Pb2Sn2TeSSe2 in Pm | DFT-PBEsol | formation energy -0.43 eV per atom
trigonal CaScAg2Pb2 in P-3m1, #164 | DFT-HSE06 | formation energy -0.37 eV per atom
Pd2Ag2Zn in I4/mmm | DFT-PBEsol | formation energy -0.29 eV per atom
triclinic Fe8Ga2AlZn in P-1, #2 | DFT-HSE06 | formation energy -0.11 eV per atom
CsZn4P2As in P4/mmm | DFT (LDA) (remark: doubtful: it includes the strain energy of another functional's geometry) | formation energy -0.28 eV per atom
monoclinic ScAlN2 in P2/m, #10 | r2SCAN+rVV10 (remark: doubtful: it includes the strain energy of another functional's geometry) | formation energy -1.81 eV per atom
rhombohedral Pb4SSe2Te in R3m, #160 | DFT-HSE06 (remark: doubtful: it includes the strain energy of another functional's geometry) | formation energy -0.55 eV per atom
InCu5Sn2 in Amm2 | DFT-PBEsol | formation energy 0.09 eV per atom